Computed values

When an yttrium atom occupying a zirconium lattice site (YZr) in zirconium indium antimonide ZrInSb2 [Amm2] (substituted fraction x = 1/6) is calculated with LDA (remark: doubtful: it includes the strain energy of another functional's geometry), the energy of substitution is -0.66 eV.
When a neutral Sb vacancy (site 1 of 5) in Ga2Al4AsSb5 [C2] (36-atom cell) is calculated with GGA-PBEsol (remark: doubtful: the moment doesn't fit the electron count, so bands are partly filled on this k-mesh), the calculated energy gap between occupied and unoccupied states is 0.000 eV.
When the Co-Mg-In compound CoMgIn3 [Pm-3m] is calculated with r²SCAN, the atomic volume is 23.7 Å³ per atom.
We ran optB86b-vdW on a sulfur atom occupying an oxygen lattice site (SO) (site 5 of 5) in lead zirconium oxide PbZrO3 [Pbam] (substituted fraction x = 1/24) (remark: doubtful: it includes the strain energy of another functional's geometry) and found that its energy of substitution is 3.18 eV.
We ran r²SCAN on a magnesium atom occupying a palladium lattice site (MgPd) in palladium nickel germanide PdNiGe [P4/nmm] (substituted fraction x = 1/8) and found that its length of lattice vector a is 3.658 Å, its lattice parameter c is 6.166 Å, its mean dopant-site bond length (CN = 13) is 2.876 Å and its lattice volume change on a per-atom basis is 1.910 %.
When H substituting for O (site 3 of 4) in SrB4O7 [Pmn21] (1 in 28) is calculated with GGA-PBEsol (remark: doubtful: the cell isn't fully relaxed), the energy of substitution is 7.14 eV.
We ran r²SCAN-L on a two-dimensional (2D) nanosheet of SnPtS3Se [Cm] (thickness of 3 layers) (remark: doubtful) and found that its conduction band minimum below the vacuum level is 5.02 eV.
We ran HSE on an indium atom occupying a silver lattice site (InAg) in Ca-Ag-Cd compound Ca5Ag2Cd [Fmmm] (substituted fraction x = 1/8) and found that its DOS near E_F (about ±0.4 eV) is 0.588 states/eV per atom.
We ran HSE on a (0 1 0)-oriented surface of magnesium niobium oxide Mg2Nb2O7 [C2/m] (d_slab = 4.4 Å) and found that its calculated band gap is 5.29 eV.
We ran HSE on the (110) surface of NbPdGa [I4mm] (8.2 Å film) and found that its E_vac − E_F is 4.23 eV.
When a (1 1 0)-oriented surface of cobalt nickel arsenide CoNiAs [F-43m] (d_slab = 5.7 Å) is calculated with LDA (remark: doubtful: it includes the strain energy of another functional's geometry), the surface energy σ is 1.70 J/m^2.
When K2SiAsP [Ima2] is calculated with r²SCAN, the enthalpy of formation is -0.60 eV/atom.